Calculated properties

We ran r2SCAN+U on Mn4OF6 (P42/nmc, No. 137) and found that its upper limit of the phonon spectrum is 554 cm^-1, its highest LO phonon frequency at Γ is 554 cm^-1, its phonon band center is 250 cm^-1, its equivalent Debye temperature for the first phonon frequency moment is 479 K, its width of the largest phonon bandgap is 0 cm^-1 and its ZPE is 46.5 meV atom⁻¹.

We ran r²SCAN on Ba4Nb14O23 (Cmmm) (remark: has imaginary modes; may be too low, without LO-TO splitting) and found that its upper limit of the phonon spectrum is 701 cm^-1.

We ran r²SCAN on Mn6ScGe6 (P6/mmm, No. 191) and found that its upper limit of the phonon spectrum is 344 cm^-1, its phonon band center is 201 cm^-1, its equivalent Debye temperature for the first phonon frequency moment is 386 K, its width of the largest phonon bandgap is 0 cm^-1, its ZPE is 37.5 meV atom⁻¹ and its mass-specific isochoric heat capacity at 298 K is 0.367 kJ/(kg K).

When MnTa2Se4 (C2/m) is calculated with r²SCAN (remark: may be too low, without LO-TO splitting), the upper limit of the phonon spectrum is 274 cm^-1.